DFT results

crystal, symmetry, case, functional, remark, result, experiment
Nb3Mo5N8 (niobium molybdenum nitride), Cm, uniaxially strained by +0.8% along [100], PBE, -, distance from nitrogen to the furthest atom in its first coordination sphere 2.241 angstrom; average lateral strain -0.215 %, -
KInSn intermetallic, F-43m, -, SCAN, -, atomic volume 33.4 A^3/atom, -
PdNiAuZn intermetallic, F-43m, -, PET-OMat-S (machine-learned potential), -, elastic tensor component C11 137.8 GPa; elastic tensor component C12 153.8 GPa; elastic tensor component C44 83.73 GPa, -
HfTa2Ge6, C222, -1% biaxial strain in the (100) plane, r2SCAN, -, calculated Eg 0.00 eV, -
Sc3RuIr2P3 (scandium ruthenium iridium phosphide), Amm2, under biaxial strain of -1% in the (010) plane, rVV10, -, "near-Fermi-level density of states (DOS, window half-width ≈ 0.2 eV) 0.512 states/eV per atom", -
MgCdZn2Se4 (magnesium cadmium zinc selenide), Amm2, -, HSE06@PBE, -, calculated Eg 2.20 eV, -
LiHNb2O6, R3, -, PBEsol, doubtful: it includes the strain energy of another functional's geometry, formation energy per atom -2.23 eV/atom, -
Ga3AlSb4 (gallium aluminum antimonide), Pmm2, uniaxially strained by +1.5% along [010], PBEsol, -, lattice constant a 4.337 angstrom; lattice constant b 8.808 angstrom; c lattice constant 6.064 angstrom; crystallographic density Dx 5.184 g/cm3; nearest-neighbor distance averaged over all atoms 2.654 angstrom; minimum first-shell distance around Sb 2.650 angstrom, -
ScPb2TaO6 (scandium lead tantalum oxide), Amm2, under biaxial strain of +1.2% in the (010) plane, SevenNet-l3i5 (machine-learned potential), -, lowest optical-branch frequency at the BZ center (negative for an imaginary mode) 43.14 cm^-1, -
YSc2InN4 (yttrium scandium indium nitride), I-4m2, under biaxial strain of -1% in the (001) plane, PBE, -, lowest optical-branch frequency at the BZ center (negative for an imaginary mode) 131.9 cm^-1, -
TiTa5Ru6 intermetallic, P2/m, under biaxial strain of -3% in the (010) plane, MACE-MPA-0 (machine-learned potential), -, total energy per atom referenced to zero strain 31.90 meV atom⁻¹; average in-plane stress (σxx + σyy)/2 (tensile > 0) -11.04 GPa, -
Mn3Co6Ga2Ge (manganese cobalt gallium germanide), P-3m1, -, PBEsol, -, atomic volume 11.2 A^3/atom, -
HZO, Pc, under biaxial strain of +2% in the (010) plane, PBE, -, effective mass of electrons 1.94 m0, -
Zr5Sn3O, P63/mcm, +6.75% shear strain between [0001] and [1-100], PBEsol, -, "near-Fermi-level density of states (DOS, window half-width ≈ 0.4 eV) 0.527 states/eV per atom", -
TlBiSeTe, R3m, -, PBEsol, -, lattice constant a 4.368 angstrom; c lattice constant 22.68 angstrom; crystallographic density Dx 8.240 g/cm3; nearest-neighbor distance averaged over all atoms 3.057 angstrom; minimum first-shell distance around Se 2.994 angstrom; distance from selenium to the furthest atom in its first coordination sphere 3.140 angstrom, -
Mn2TlS2, I4/mmm, -, rev-vdW-DF2, -, formation energy per atom -0.49 eV/atom, -
MoReS2Te2, Imm2, +1.5% biaxial strain in the (001) plane, PET-OMAD-S (machine-learned potential), -, atomic volume 21.7 A^3/atom, -
Sn2SSe, Pmn2_1, under biaxial strain of +1.5% in the (010) plane, HSE06, -, calculated smallest direct gap 1.415 eV, -
Al2GeSiO7, Cm, under biaxial strain of +1% in the (001) plane, rev-vdW-DF2, -, calculated Eg 3.38 eV, -
wurtzite CdSe, P63mc, -1.6% biaxial strain in the (0001) plane, GLLB-SC, -, calculated smallest direct gap 1.471 eV, "unstrained CdSe (hexagonal, P63mc): band gap 1.7 eV"
TiWCu4 intermetallic, F-43m, -, PBE, -, formation energy per atom 0.20 eV/atom, -
ScCd2SbO6, Fm-3m, -, r2SCAN, -, calculated Eg 0.19 eV, -
bismuth chloride, -, "two-dimensional structure, both in-plane lattice constants changed by -2.4%", HSE06@PBE, -, calculated smallest direct gap 4.489 eV, -
antifluorite lithium telluride, Fm-3m, -, r2SCAN, -, lattice constant a 6.500 angstrom; crystallographic density Dx 3.423 g/cm3; nearest-neighbor distance averaged over all atoms 2.814 angstrom; minimum first-shell distance around Li 2.814 angstrom; distance from lithium to the furthest atom in its first coordination sphere 2.814 angstrom, "a = 6.517 Å (antifluorite), density 3.39 g/cm³ (fluorite, X-ray)"